{"compound": "SrNa2SeS", "space_group": "C2/m, #12", "method": "RPA@r²SCAN", "remark": "doubtful: it includes the strain energy of another functional's geometry", "ΔE_mix vs. P-3m1 SrNa2S2 and P-3m1 SrNa2Se2 [meV/atom]": 6.116}
{"compound": "Sr2Na4SeS3", "space_group": "Cm, #8", "method": "HSE06", "remark": "doubtful: it includes the strain energy of another functional's geometry", "ΔE_mix vs. P-3m1 SrNa2S2 and P-3m1 SrNa2Se2 [meV/atom]": 4.671}